Simulation summary

Formula  Case  Functional  Remark  Result
amorphous InGaZnO$_4$ quenched at 270 K/ps  Zn atom (neighbours O at 1.91, 1.93 and 2.09 Å; H at 1.72 Å; nearest metal In at 3.16 Å; 1.72 Å from the defect) at an O vacancy holding one H (charge +1; as H on metal; the missing O was bonded to 2 In and 1 Zn; nearest metals Zn at 1.9 Å, In at 2.1 Å, In at 2.3 Å, Ga at 3.2 Å and Ga at 3.3 Å)  r²SCAN ΔSCF  not checked against measurements; a learned potential made the glass; without the cell's charged background, about 0.2 eV higher per unit of positive charge  core-level Zn 2p binding-energy shift (relative to its element's mean in the defect-free film) -0.11 eV
Si0.5Ge0.5(100)-(2×1), with one H on each dimer atom  etch step F2(g) → F (on a further Si) + F (on the site's own Si), with the surface's Ge-Si (the named bond) parted (the first reaction of F2 near the Si-Ge back bond of (*Ge)2(*GeH)SiH), at a site with one Ge that starts bonded to Si at 2.39, Si at 2.40, Si at 2.44 and Ge at 2.45 Å, 1.22 nm² cell  r²SCAN+rVV10  not checked against measurements; one random arrangement of the alloy  reaction energy (from the separated reactants to the product) -5.90 eV